In$_6$Ga$_6$As$_{11}$P (Amm2) | HSE06 | calculated energy gap 0.88 eV
RhPtGe (F-43m) | HSE06 | calculated energy gap 0.00 eV
CrAg$_8$(001) surface (I4/mmm), 4.1 Å thick film | HSE06 | calculated energy gap 0.00 eV
Ti4AlC2S (P-6m2), (11-20) surface, 4.7 Å film | HISS | calculated energy gap 0.00 eV
Y2RuF2 (I4/mmm), (101) surface, 13.5 Å film | vdW-DF2 | calculated energy gap 0.00 eV
Ti2NbC (C2/m), (100) surface, 9.9 Å film | HSE06 | calculated energy gap 0.00 eV
ZrTiVSe$_6$ (Cm) | HSE03 | calculated energy gap 0.00 eV
NiCu$_4$Al$_2$(11$\bar{2}$0) surface (R3m), 5.3 Å thick film | HSE06 | calculated energy gap 0.00 eV
La$_3$Cu(110) surface (P4/mmm), 7.7 Å thick film | LDA | calculated energy gap 0.00 eV
Ru2Co (P-3m1), (0001) surface, 6.3 Å film | PBEsol+DMFT | calculated energy gap 0.00 eV
Tl2O2ClBr (Pmm2) | PBEsol+D3 | calculated energy gap 0.83 eV
AcZn2VN4 (I-42m), (100) surface, 8.0 Å film | PBEsol | calculated energy gap 0.57 eV
Ga$_4$AlN$_2$P$_3$(11$\bar{2}$0) surface (R3m), 5.4 Å thick film | HSE12s | calculated energy gap 1.60 eV
AuCu5Sn6 (P-31m), (11-20) surface, 10.8 Å film | HISS | calculated energy gap 0.00 eV
MgHf$_2$Ni$_4$Al(11$\bar{2}$0) surface (P$\bar{3}$m1), 10.3 Å thick film | HSEsol | calculated energy gap 0.00 eV
Fe$_{11}$Si(010) surface (Cmmm), 17.7 Å thick film | rMS-RPBEl | calculated energy gap 0.00 eV